First-principles data

RbAs4O6Br [P6/mmm] / r2SCAN+rVV10 / density: 4.31 g/cm3 / energy relative to competing phases: -39 meV/atom / cohesive energy: 4.09 eV per atom
BiNaCs2Br6 [P-3m1] / r2SCAN+rVV10 / density: 4.53 g/cm3 / energy relative to competing phases: 12 meV/atom / cohesive energy: 2.97 eV per atom
MoAlP [I4mm] / r2SCAN / density: 6.15 g/cm3 / cohesive energy: 4.72 eV per atom / density of states at the Fermi level: 0.082 per eV per atom
Sn2Li [P4/mmm] / PBEsol / density: 6.03 g/cm3 / density of states at the Fermi level: 0.39 per eV per atom
ordered Hf0.5Zr0.5S [P63/mmc] / r2SCAN / density: 7.83 g/cm3 / energy relative to competing phases: 328 meV/atom / cohesive energy: 5.94 eV per atom / density of states at the Fermi level: 0.55 per eV per atom
HfTlPb [P4/nmm] / r2SCAN / density: 12.71 g/cm3 / energy relative to competing phases: 143 meV/atom / cohesive energy: 3.69 eV per atom / density of states at the Fermi level: 0.54 per eV per atom
Th2PdTe6 [Pm] / r2SCAN+rVV10 / density: 7.81 g/cm3 / cohesive energy: 4.58 eV per atom / density of states at the Fermi level: 0.348 per eV per atom
Pd4Ba2Sb2Se [P-3m1] / r2SCAN / density: 7.49 g/cm3 / energy relative to competing phases: 38 meV/atom / cohesive energy: 4.17 eV per atom / density of states at the Fermi level: 0.40 per eV per atom
Ca3AsBr3 [Pm-3m] / r2SCAN+rVV10 / density: 3.54 g/cm3 / energy relative to competing phases: -13 meV/atom / cohesive energy: 4.07 eV per atom
WOSeCl6 [C2] / r2SCAN+rVV10 / density: 3.61 g/cm3 / energy relative to competing phases: 47 meV/atom / cohesive energy: 3.48 eV per atom
RhThSb [Pnma] / r2SCAN+rVV10 / density: 10.73 g/cm3 / cohesive energy: 6.07 eV per atom / density of states at the Fermi level: 0.049 per eV per atom
TaAs [I41md] / r2SCAN+rVV10 / density: 12.35 g/cm3 / energy relative to competing phases: -65 meV/atom / cohesive energy: 6.36 eV per atom / density of states at the Fermi level: 0.04 per eV per atom